{"compound": "monoclinic zirconium(IV) oxide", "space_group": "P2_1/c, no. 14", "system": "N_O-Sr_Zr associate, charge +2, spin 1/2, on the O site with 3 Zr at a mean 2.09 Å, about C1 symmetry, nucleus: Zr with 6 O at 2.07 to 2.20 Å and 1 N at 2.41 Å, 2.41 Å from the atom with the most spin", "method": "HSE06", "remark": "the isotropic part lacks core polarization", "anisotropic component (A∥ − A_iso)/2 of the ⁹¹Zr hyperfine tensor [MHz]": 0.70}
{"compound": "HfZrO4", "space_group": "Pc", "system": "Ga on Hf's site next to W on Hf's site, polar orthorhombic phase, Hf and Zr in alternate (001) planes, charge -1, spin 1, about C1 symmetry, nucleus: Zr with 7 O at 2.08 to 2.29 Å, 3.38 Å from the atom with the most spin", "method": "DD-PBE0 on HSE06 geometries", "remark": "hardly checked against measurements for such a metal; the isotropic part lacks core polarization", "anisotropic component (A∥ − A_iso)/2 of the ⁹¹Zr hyperfine tensor [MHz]": -0.53}